Simulation summary

We ran rev-vdW-DF2 on Cu(hfac)2 adsorbed on Al-terminated θ-CuAl2(001) precovered with 3.8 CH3 per nm² (1.83 nm² cell, hfac: hexafluoroacetylacetonate) (remark: the surface itself rearranges; it may split as it lands; the search may have missed a lower arrangement of the layer) and found that its longest O-C bond length in the adsorbate is 1.50 Å, its longest C–C bond in the adsorbed species is 1.53 Å and its longest C-F bond length in the adsorbate is 1.39 Å.